Simulation summary

crystal, case, method, remark, result
amorphous In-Ga-O with In:Ga = 3:1, "O atom (bonded to 3 In and 1 Ga at 1.98 to 2.37 Å), defect-free, quenched sample 6", r2SCAN with semicore states, "such values missed their lab check; a learned potential made the glass; the sign means little, as η is near 1", quadrupole coupling C_Q of ¹⁷O -2.33 MHz
"amorphous multicomponent oxide with In, Ga and Zn cations in a mole ratio of 3:1:2", "O atom (bonded to 1 In, 1 Ga and 2 Zn; 2.83 Å from the defect) at an O vacancy with one H 3.6 Å away (charge -1; as H on metal; the missing O was bonded to 3 In and 1 Ga; the metals nearest to the vacant site are Zn at 1.5 Å, Ga at 1.6 Å, In at 2.5 Å, Zn at 2.8 Å and Zn at 3.5 Å)", LAK on r2SCAN geometries, "such values missed their lab check; a learned potential made the glass; it may ionize in a larger cell; metals trap two of the electrons, and in HSE06 such forms are almost never as stable as charge +1", quadrupole coupling C_Q of ¹⁷O -2.05 MHz
amorphous In-Ga-O with In:Ga = 1:2, "O atom (bonded to 3 Ga at 1.84 to 2.04 Å), defect-free, quenched sample 8", LAK on r2SCAN geometries, such values missed their lab check; a learned potential made the glass, quadrupole coupling C_Q of ¹⁷O 3.83 MHz
amorphous In-Zn-O with In:Zn = 1:1, "O atom (bonded to 1 In and 3 Zn; 2.77 Å from the defect) at interstitial H (charge -1; as H on metal; nearest metals In at 1.8 Å, In at 1.9 Å, Zn at 2.9 Å, Zn at 3.0 Å and Zn at 3.2 Å)", HSE06 on r2SCAN geometries, such values missed their lab check; a learned potential made the glass; usually not the lowest form at this charge, quadrupole coupling C_Q of ¹⁷O 2.29 MHz
"amorphous multicomponent oxide with In, Ga and Zn cations in a mole ratio of 2:3:1", "O atom (of a hydroxyl; neighbours Zn at 2.18 Å (which has 6 O), In at 2.20 Å (3 O), In at 2.28 Å (6 O); H at 1.001 Å; 1.0 Å from the defect) at interstitial H (charge -1; as a hydroxyl; nearest metals Zn at 2.2 Å, In at 2.4 Å, In at 2.6 Å, In at 2.8 Å and Ga at 3.3 Å)", r2SCAN meta-GGA, "such values missed their lab check; a learned potential made the glass; metals trap two of the electrons, and in HSE06 such forms are almost never as stable as charge +1", quadrupole coupling C_Q of ¹⁷O -4.08 MHz; field-gradient asymmetry η 0.75
"amorphous multicomponent oxide with In, Ga and Zn cations in a mole ratio of 5:1:3", "O atom (bonded to 1 In, 1 Ga and 2 Zn at 1.98 to 2.16 Å), defect-free, quenched sample 5", r2SCAN with semicore states, such values missed their lab check; a learned potential made the glass, quadrupole coupling C_Q of ¹⁷O 2.26 MHz
"amorphous multicomponent oxide with In, Ga and Zn cations in a mole ratio of 2:1:3", "O atom (bonded to 1 In and 3 Zn; 3.13 Å from the defect) at an O vacancy (charge 0; the missing O was bonded to 3 In and 1 Zn; nearest metals Zn at 1.9 Å, In at 1.9 Å, In at 2.1 Å, In at 2.3 Å and Ga at 3.3 Å)", HSE06 on r2SCAN geometries, such values missed their lab check; a learned potential made the glass, quadrupole coupling C_Q of ¹⁷O -2.07 MHz
amorphous Ga-Zn-O with Ga:Zn = 1:1, "O atom (bonded to 2 Ga and 2 Zn; 2.70 Å from the defect) at an O vacancy holding one H (charge -1; as H on metal; the missing O was bonded to 2 Ga and 1 Zn; nearest metals Ga at 1.2 Å, Ga at 1.8 Å, Zn at 2.1 Å, Ga at 3.4 Å and Ga at 3.7 Å)", LAK on r2SCAN geometries, such values missed their lab check; a learned potential made the glass; metals trap two of the electrons, quadrupole coupling C_Q of ¹⁷O 2.74 MHz